DFT results

When As4 F30 Si1 Y2 (#12) is calculated with r2SCAN, the net magnetic moment μ is 0.00 μB/atom.

We ran r2SCAN+rVV10 on Ag1 Be2 In1 Te4 (#82) and found that its net magnetic moment μ is 0.00 μB/atom.

When SrAgCuGeS4 (I-4) is calculated with HSE06+D3, the net magnetic moment μ is 0.00 μB/atom.

We ran r2SCAN+rVV10 on Cu4 Sb1 Sn3 (#187) and found that its net magnetic moment μ is 0.00 μB/atom.

When Cu1 O2 V1 (#12) is calculated with r2SCAN+U (remark: the magnetic order is undecided), the net magnetic moment μ is 0.00 μB/atom.

When Cu8Ni4Fe3AlS16 (P-4) is calculated with r2SCAN (remark: the magnetic order is undecided), the net magnetic moment μ is 0.00 μB/atom.

When B3 C3 Y1 (#223) is calculated with r2SCAN, the net magnetic moment μ is 0.00 μB/atom.

When KYGeO4 (Pnma) is calculated with r2SCAN+rVV10, the net magnetic moment μ is 0.00 μB/atom.

We ran r2SCAN on KTi6Ru6Al2Bi2 (Pmm2) and found that its net magnetic moment μ is 0.00 μB/atom.

When Ho2 Pt1 (#62) is calculated with PBEsol (remark: 4f moments left out), the net magnetic moment μ is 0.00 μB/atom.

We ran r2SCAN on Fe3 Mn3 Ni2 Zr4 (#38) and found that its net magnetic moment μ is 1.07 μB/atom.

When B4 Co1 Pr1 (#139) is calculated with r2SCAN (remark: 4f moments left out; the magnetic order is undecided), the net magnetic moment μ is 0.08 μB/atom.

When K2 O3 Ti1 (#63) is calculated with r2SCAN+rVV10, the net magnetic moment μ is 0.00 μB/atom.

When Al1 K1 Sb4 (#62) is calculated with HSE06, the net magnetic moment μ is 0.00 μB/atom.

We ran r2SCAN on Cr4 Nb9 S16 (#5) (remark: the magnetic order is undecided) and found that its net magnetic moment μ is 0.00 μB/atom.

When Nb4 O12 Tl3 (#166) is calculated with r2SCAN, the net magnetic moment μ is 0.00 μB/atom.

We ran r2SCAN on RbNaDy2O4 (R-3m) (remark: 4f moments left out) and found that its net magnetic moment μ is 0.00 μB/atom.

When Hf7 Hg6 Ti2 (#165) is calculated with r2SCAN (remark: the magnetic order is undecided), the net magnetic moment μ is 0.00 μB/atom.

We ran r2SCAN+rVV10 on Cl1 Ga1 Ni1 S2 (#9) and found that its net magnetic moment μ is 0.00 μB/atom.

We ran HSE06 on Al1 H6 Mg3 N1 O12 Si3 (#4) and found that its net magnetic moment μ is 0.00 μB/atom.

When Ag1 Cu1 In2 Te4 (#121) is calculated with r2SCAN+rVV10, the net magnetic moment μ is 0.00 μB/atom.

We ran r2SCAN on As10 Cs2 Na2 P2 Si11 Sn1 (#6) and found that its net magnetic moment μ is 0.00 μB/atom.

We ran r2SCAN+U on TiW2O5(PO4)2 (P21) and found that its net magnetic moment μ is 0.00 μB/atom.

We ran r2SCAN on Li47 Mo1 O24 (#6) and found that its net magnetic moment μ is 0.00 μB/atom.